Calculated properties

crystal	space group	system	theory	remark	result
Sc4IrCu2Zn	R-3m	neutral scandium vacancy defect (Vac_Sc) (8-fold site), 32 atoms per supercell, pure elements as reference	PET-OMat-S (machine-learned potential)	-	formation energy 2.42 eV
BaVNiAs2	I-4m2	(100) surface, 5.9 Å film	PBEsol+DMFT	-	calculated E_gap 0.00 eV
NbFeSe2	P2_1/c	freestanding sheet, 1L	rVV10	-	density of electronic states g(E) within roughly 0.2 eV on either side of the Fermi level 0.505 states/eV per atom; spin polarisation in the vicinity of the Fermi level -3.47 %; highest spin magnetic moment among all atomic sites 2.039 μB
Mg6BiSbN	F-43m	-	DFT (LDA)	doubtful: it includes the strain energy of another functional's geometry	ΔE_mix vs. Fm-3m Mg6Bi2N and Fm-3m Mg6Sb2N 2.716 meV/atom
ordered GaTe0.25S0.75	P3m1	bismuth replacing tellurium (Bi_Te), site fraction 1/4	r2SCAN+D3(BJ)	doubtful	substitution energy 1.05 eV
ordered Sn0.25Ge0.75Se0.25Te0.75	R3m	neutral tellurium vacancy defect (Vac_Te) (next to 6 Ge), 32-atom supercell	hybrid DFT (HSE06)	-	calculated largest E_g near the Fermi energy 0.633 eV; calculated E_LUMO − E_HOMO 0.633 eV
Sc5Ga2Si	Fmmm	neutral gallium-on-scandium antisite (Ga_Sc) (14-fold site), 32 atoms per supercell, pure elements as reference	r2SCAN+SOC	doubtful: it includes the strain energy of another functional's geometry	formation energy 0.17 eV
NbWTi4Si2C8	Pm	-	DFT (r2SCAN)	-	mean separation ⟨d⟩ between tungsten and its 4 closest neighbors 2.000 angstrom; mean separation ⟨d⟩ between niobium and its 4 closest neighbors 2.088 angstrom
Zr3Ti2Ag	P4/mmm	-	DFT (PBEsol)	-	density of electronic states g(E) within roughly 0.2 eV on either side of the Fermi level 1.187 states/eV per atom
ordered Zr0.5Ti0.5Mn2	-	(10-10) slab, around 12 Å in thickness	hybrid DFT (HSE06)	-	work function 3.57 eV
chalcopyrite copper indium sulfide	-	bismuth replacing sulfur (Bi_S), site fraction 1/16	r2SCAN+SOC	-	substitution energy 2.41 eV
ScTe3	-	sheet	DFT (PBEsol)	doubtful	work function 4.54 eV
BeCu2SiTe4	I-42m	manganese replacing copper (Mn_Cu), site fraction 1/8	r2SCAN+rVV10	doubtful: the moment doesn't fit the electron count, so bands are partly filled on this k-mesh	calculated E_LUMO − E_HOMO 0.000 eV
SrZrAs2O8	C2/m	-	DFT (PBEsol)	-	volume 15.0 Å³/atom
Au4Ga3Sn3	P3m1	-	v2-sregTM	doubtful	density of electronic states g(E) within roughly 0.4 eV on either side of the Fermi level 0.356 states/eV per atom
Sr2Zr3O8	C2/m	-	r2SCAN+D3(BJ)	-	harmonic average of the effective mass of holes over crystal directions 2.223 mₑ
HfTiZr4Ga4	P4/m	-	SCAN	-	density of electronic states g(E) within roughly 0.4 eV on either side of the Fermi level 0.743 states/eV per atom; spin polarisation in the vicinity of the Fermi level -2.69 %; highest spin magnetic moment among all atomic sites 1.238 μB
Ca6Mg5Al	C2/m	tin replacing magnesium (Sn_Mg) (site 1 of 3), site fraction 1/10	hybrid DFT (HSE06)	doubtful: it includes the strain energy of another functional's geometry	substitution energy -1.30 eV
SrPd2Si2	-	(100) slab, thickness ~8 Å, Cu replacing the outermost Pd atoms	hybrid DFT (HSE06)	-	density of electronic states g(E) within roughly 0.2 eV on either side of the Fermi level 0.445 states/eV per atom
AcSbOSe2	P4/nmm	-	r2SCAN+rVV10	-	ΔE_f -1.86 eV atom⁻¹
TaW4N5	P-6m2	-	rev-vdW-DF2	-	density of electronic states g(E) within roughly 0.4 eV on either side of the Fermi level 0.451 states/eV per atom
Zr2Al3	Fdd2	-	PET-OMat-S (machine-learned potential)	-	volume 18.8 Å³/atom
CaH2CdO2Cl2	P3m1	neutral Cd-on-Ca antisite, 32-atom cell	hybrid DFT (HSE06)	-	avg. 1NN radial relaxation around the defect (+ outward, − inward) -0.087 angstrom; maximum atomic displacement in the host lattice 0.217 angstrom
Ba2Au5SbAs2	P-4m2	-	hybrid DFT (HSE06)	doubtful: it includes the strain energy of another functional's geometry	ΔE_mix vs. P-4m2 Ba2Au5As3 and P-4m2 Ba2Au5Sb3 24.65 meV/atom
ordered MoSSe0.5Te0.5	Pm	freestanding sheet, 1L	rVV10	-	ΔE_f -0.57 eV atom⁻¹
Mn3Pt5	P2/m	neutral hydrogen in an interstitial position (H_i), 32-atom supercell, Mn-rich conditions	MACE-MPA-0 (machine-learned potential)	-	formation energy 0.34 eV
BaCuSi2P3	P21/m	Sr substituting for Ba, 1 in 6	hybrid DFT (HSE06)	doubtful: it includes the strain energy of another functional's geometry	substitution energy 0.47 eV
ScInSb6Se8Te4	-	freestanding sheet	DFT (PBEsol)	doubtful	valence band maximum below the vacuum level 5.53 eV
RuCo6Rh2	Immm	-	MACE-MPA-0 (machine-learned potential)	-	ΔE_f 0.10 eV atom⁻¹
RbScTe2	R-3m	-	r2SCAN+D3(BJ)-ATM	-	harmonic average of the effective mass of holes over crystal directions 0.314 mₑ
IrPd3As8	R-3	(0001) face, 6.9 Å thin film	HISS	doubtful: it includes the strain energy of another functional's geometry	specific surface energy 1.55 J m⁻²
LaCoSb2	P4/nmm	(100) surface, 10.9 Å film	r2SCAN+rVV10	-	net magnetization 0.36 μB per atom